Simulation summary

* BaSn2O3 [Cmcm, #63]: SCAN electron band mass 0.23 m_0
* Ni2V2O7 [C2/c]: HSE06 hybrid DFT (remark: not the ground state) electron band mass 1.92 m_0
* BiSb3TeS5 [Pm, #6]: GGA-PBEsol electron band mass 0.25 m_0
* AlGa3N3P [Pm]: mBJ electron band mass 0.22 m_0
* ZnCdHg4Se2Te4 [C2, #5]: HSE06 hybrid DFT electron band mass 0.31 m_0
* Mg2AgAlS4 [I-42m, #121]: HSE06 hybrid DFT electron band mass 0.25 m_0
* PbGeTeO6 [P312, #149]: GGA-PBEsol electron band mass 0.41 m_0
* BaZrO3 [R-3]: r2SCAN meta-GGA electron band mass 0.55 m_0
* Li3Al2GaO6 [C2/m]: GGA-PBEsol electron band mass 0.52 m_0
* FrLuSe2 [R-3m]: GGA-PBEsol electron band mass 0.40 m_0
* Hf2Pt2InSb [I-42d]: N12 (remark: doubtful) electron band mass 0.73 m_0
* Ir4As4Te3Se [R3, #146]: GGA-PBEsol (remark: doubtful) electron band mass 0.69 m_0
* HgPF6Br [P1, #1]: HSE12+SOC electron band mass 0.46 m_0
* silicon monoselenide (SiSe) [Cmc21, #36]: r2SCAN+D4 electron band mass 0.40 m_0
* CsPbBiCl6 [P312, #149]: r2SCAN+rVV10 electron band mass 0.80 m_0
* Ge8Sn4SeSTe10 [Cm]: DFT-LDA (remark: doubtful: the cells may differ in a second way, such as a distortion that only some of them made, so their differences needn't come from the stated change) electron band mass 0.21 m_0
* Cd3HgMg4S2Se6 [Cm, #8]: r2SCAN meta-GGA electron band mass 0.16 m_0
* LiScI4 [C2/m, #12], two-dimensional crystal, 1 layer thick: HSE06+D3 (remark: doubtful) electron band mass 0.74 m_0
* Hf2ZrS4Se2 [Cm, #8], two-dimensional crystal, 2-layer stack: HISS+SOC (remark: doubtful) electron band mass 0.43 m_0
* ZnCd5Se3S3 [Pm, #6]: r2SCAN meta-GGA electron band mass 0.13 m_0
* Cd2HgO3 [Cc]: r2SCAN+D3(BJ) electron band mass 1.67 m_0
* Tl2VCl5F [I4mm, #107]: r2SCAN meta-GGA electron band mass 2.62 m_0
* lithium hexafluorostannate (Li2SnF6) [P321, #150]: GGA-PBEsol electron band mass 0.78 m_0
* SrSc2S3O [Cmc21, #36]: GGA-PBEsol electron band mass 0.57 m_0